As measured, BaSnO3 (cubic, Pm-3m) has a Poisson's ratio of 0.22 (ceramic), a longitudinal speed of sound of 6373 m/s (ceramic, about 95% dense, ultrasonic pulse-echo), a transverse speed of sound of 3333 m/s (single crystal, 298 K, flux-grown) and a Debye temperature of 522 K (ceramic, from elastic constants). We ran r2SCAN on barium tin oxide (space group #148) and found that its C33 is 127.5 GPa, its C44 is 37.21 GPa, its Poisson's ratio (Hill) is 0.330, its longitudinal wave speed c_L in a polycrystal is 5.035 km/s, its isotropic aggregate V_S is 2.535 km/s and its Debye temperature (elastic) is 334.3 K. We ran HSE06 on ordered Rb1.5KLi0.5P (space group #166) and found that its C33 is 37.46 GPa, its C44 is 4.28 GPa, its Poisson's ratio (Hill) is 0.295, its longitudinal wave speed c_L in a polycrystal is 3.208 km/s, its isotropic aggregate V_S is 1.728 km/s and its Debye temperature (elastic) is 180.1 K. When NbCrPt6 (space group #187) is calculated with PBEsol, the C33 is 412.6 GPa, the C44 is 72.20 GPa, the maximum local spin moment is 2.804 μB, the Poisson's ratio (Hill) is 0.344, the longitudinal wave speed c_L in a polycrystal is 4.641 km/s and the isotropic aggregate V_S is 2.265 km/s. We ran PBEsol+D3(BJ) on GaBAs2 (space group #115) and found that its C33 is 190.3 GPa, its C44 is 79.85 GPa, its Poisson's ratio (Hill) is 0.232, its empirical Vickers hardness estimate is 10.08 GPa, its longitudinal wave speed c_L in a polycrystal is 5.925 km/s and its isotropic aggregate V_S is 3.499 km/s. When WSTe (space group #186) is calculated with optB88-vdW, the C33 is 53.36 GPa, the C44 is 15.26 GPa and the Poisson's ratio (Hill) is 0.221. We ran PBEsol on Mg2ScTiIr2Zn2 (space group #115) (lattice parameters set to Mg2TiVIr2Zn2 values) and found that its C33 is 208.2 GPa, its C44 is 103.0 GPa, its Poisson's ratio (Hill) is 0.346, its longitudinal wave speed c_L in a polycrystal is 5.192 km/s, its isotropic aggregate V_S is 2.518 km/s and its Debye temperature (elastic) is 345.5 K. When Hf6N6TeS2 (space group #162) is calculated with r2SCAN, the C33 is 275.6 GPa, the C44 is 94.02 GPa, the Poisson's ratio (Hill) is 0.283, the longitudinal wave speed c_L in a polycrystal is 5.306 km/s, the isotropic aggregate V_S is 2.917 km/s and the Debye temperature (elastic) is 392.4 K. Experiment gives Al2O3 (R-3c) a transverse speed of sound of 6200 m/s, or 6.2 km/s (ceramic, 293 K, 99.8% Al2O3, 0.2% MgO, 96% dense). Experiment gives Al2O3 (phase not stated) a Poisson's ratio of 0.24 (ceramic) and a Debye temperature of 923 K. Experiment gives Al2O3 (sapphire, R-3c) a longitudinal speed of sound of 10.86 km/s. When aluminum oxide (space group #194) is calculated with PBEsol, the C33 is 392.1 GPa, the C44 is 141.6 GPa, the Poisson's ratio (Hill) is 0.279, the longitudinal wave speed c_L in a polycrystal is 10.04 km/s, the isotropic aggregate V_S is 5.564 km/s and the Debye temperature (elastic) is 884.0 K. We ran r2SCAN+rVV10 on tungsten tetrafluoride (space group #139) and found that its C33 is 59.16 GPa, its C44 is 21.49 GPa and its Poisson's ratio (Hill) is 0.222. We ran AM05 on LiBa2AgP2 (space group #187) and found that its C33 is 72.85 GPa, its C44 is 31.62 GPa, its Poisson's ratio (Hill) is 0.222, its longitudinal wave speed c_L in a polycrystal is 4.322 km/s, its isotropic aggregate V_S is 2.584 km/s and its Debye temperature (elastic) is 291.1 K. We ran r2SCAN on BiGaSO6 (space group #149) and found that its C33 is 232.8 GPa, its C44 is 79.83 GPa, its Poisson's ratio (Hill) is 0.307, its longitudinal wave speed c_L in a polycrystal is 6.427 km/s, its isotropic aggregate V_S is 3.394 km/s and its Debye temperature (elastic) is 503.3 K. When BS (space group P-3m1) is calculated with r2SCAN+D3(BJ), the C33 is 35.57 GPa, the C44 is 6.68 GPa and the Poisson's ratio (Hill) is 0.208.